Computed values

## CaS(100)/cubic C(100)
r²SCAN+rVV10 results
closest atomic contact across the interface: 1.83 Å

## Mo3Si(100)/Bi2MgO6(100)
r²SCAN+rVV10 results
closest atomic contact across the interface: 1.79 Å
dipole potential step across the interface: -1.65 eV

## FePt(100)/Al2TiO5(011)
r²SCAN+rVV10 results
closest atomic contact across the interface: 1.97 Å
dipole potential step across the interface: 0.14 eV

## TiAl(101)/Te2O5(10-1)
r²SCAN+rVV10 results
closest atomic contact across the interface: 1.74 Å
dipole potential step across the interface: -1.84 eV

## LaGa2(10-11)/Sb2Se3(100)
r²SCAN+rVV10 results
closest atomic contact across the interface: 2.41 Å
dipole potential step across the interface: -0.71 eV

## Fddd TiSi2(010) on P63/mmc GaSe(0001)
r²SCAN+rVV10 results
closest atomic contact across the interface: 3.16 Å
dipole potential step across the interface: 0.53 eV

## TiAl(110)/CaZrO3(010)
r²SCAN+rVV10 results
closest atomic contact across the interface: 1.96 Å
dipole potential step across the interface: 1.41 eV

## YNi2(100)/tetragonal HfO2(001)
r²SCAN+rVV10 results
closest atomic contact across the interface: 2.06 Å
dipole potential step across the interface: -0.28 eV

## ScGe2(010)/P(010)
r²SCAN+rVV10 results
closest atomic contact across the interface: 2.66 Å
dipole potential step across the interface: -1.52 eV

## Pm-3m LiTl(110) on P-3m1 Hf2N2S(01-11)
r²SCAN+rVV10 results
closest atomic contact across the interface: 2.00 Å
dipole potential step across the interface: -0.60 eV

## P63/mmc RhTe(10-10) on Pm-3m KMgF3(110)
r²SCAN+rVV10 results
closest atomic contact across the interface: 3.23 Å
dipole potential step across the interface: -0.51 eV

## Pt(110)/HfGeTe4(010)
r²SCAN+rVV10 results
closest atomic contact across the interface: 2.58 Å
dipole potential step across the interface: 1.13 eV

## Pm-3m TbHg(100) on Fd-3m Ge(100)
r²SCAN+rVV10 results
closest atomic contact across the interface: 2.74 Å
dipole potential step across the interface: -1.19 eV

## PtSi(100)/InAs(110)
r²SCAN+rVV10 results
closest atomic contact across the interface: 2.30 Å
dipole potential step across the interface: 0.49 eV

## P63/mmc Ti3Al(0001) on Pnma LaRhO3(110)
r²SCAN+rVV10 results
closest atomic contact across the interface: 1.90 Å
dipole potential step across the interface: 1.54 eV

## Bi2Ir2O7(100)/CaHCl(001)
r²SCAN+rVV10 results
closest atomic contact across the interface: 3.25 Å
dipole potential step across the interface: -0.21 eV

## Cmcm NbB(001) on P63/mmc MoSe2(0001)
r²SCAN+rVV10 results
closest atomic contact across the interface: 2.65 Å
dipole potential step across the interface: -0.97 eV

## LaPd3(100)/YNiSb(100)
r²SCAN+rVV10 results
closest atomic contact across the interface: 2.48 Å
dipole potential step across the interface: 1.33 eV

## Hf(0001)/MoSe2(0001)
r²SCAN+rVV10 results
closest atomic contact across the interface: 2.68 Å
dipole potential step across the interface: -0.10 eV

## ZrSi2(010)/monoclinic HfO2(10-1)
r²SCAN+rVV10 results
closest atomic contact across the interface: 1.89 Å
dipole potential step across the interface: 1.06 eV

## LaPd3(100)/AgInO2(01-12)
r²SCAN+rVV10 results
closest atomic contact across the interface: 2.15 Å
dipole potential step across the interface: -1.19 eV

## MgB2(10-10)/Y2SiO5(20-1)
r²SCAN+rVV10 results
closest atomic contact across the interface: 1.46 Å
dipole potential step across the interface: 1.75 eV

## R-3m Ti5Al2C3(0001) on I-42d AgInSe2(103)
r²SCAN+rVV10 results
closest atomic contact across the interface: 2.53 Å
dipole potential step across the interface: -0.57 eV

## TaAs(103)/Bi4Ge3O12(110)
r²SCAN+rVV10 results
closest atomic contact across the interface: 1.92 Å
dipole potential step across the interface: 0.39 eV